| Formula | Symmetry | Theory | Remark | CrMoN₂–TiMoN₂ mixing energy (P-3m1 endmembers as reference) [meV atom⁻¹] |
|---|---|---|---|---|
| TiCr2Mo3N6 | P-31m | AM05 | doubtful: it includes the strain energy of another functional's geometry | -11.27 |
| Ti₂CrMo₃N₆ | P-31m | AM05 | doubtful: it includes the strain energy of another functional's geometry | -27.21 |